crystalline TiN on an a-ZrO2 substrate was studied in r²SCAN with HSE06 band edges (remark: a learned potential made the glass; doubtful), where its Schottky barrier height for holes equals 4.362 eV. Within r²SCAN with HSE06 band edges, Ni3Fe on amorphous HfO2 (remark: a learned potential made the glass; doubtful) is found to have a Schottky barrier height for holes of 3.587 eV. orthorhombic TlI(111) with a body-centered tetragonal In(110) overlayer was studied in r²SCAN+rVV10 with HSE06 band edges (remark: this method failed a lab check: a barrier's change between two metals on one substrate), where its Schottky barrier height for holes equals 1.39 eV. Al3Pd on an a-HfO2 substrate was studied in r²SCAN with HSE06 band edges (remark: a learned potential made the glass; doubtful), where its Schottky barrier height for holes equals 4.398 eV. GaN with an a-Mg0.5Si0.5O0.91N0.39 overlayer was studied in r²SCAN with hybrid band edges (remark: a learned potential made the glass), where its valence band offset of GaN with respect to Mg0.5Si0.5O0.91N0.39 equals 0.317 eV. largely disordered Al3Sr on an a-Al2O3 substrate, interfacial oxygen 4.5 nm⁻² was studied in r²SCAN with HSE06 band edges (remark: a learned potential made the glass; doubtful), where its Schottky barrier height for holes equals 5.275 eV. Within r²SCAN with HSE06 band edges, Cr3Sn on an a-HfO2 substrate (remark: a learned potential made the glass; doubtful) is found to have a Schottky barrier height for holes of 3.522 eV. Within r²SCAN with HSE06 band edges, crystalline Ta3NbN4 on an a-ZrO2 substrate, interfacial oxygen 4.5 nm⁻² (remark: a learned potential made the glass; doubtful) is found to have a Schottky barrier height for holes of 3.418 eV.